| crystal | space group | method | mean interband ε2 from 800 to 2500 nm |
|---|---|---|---|
| Au₆Pd₅Mg | Immm, #71 | r2SCAN | 25 |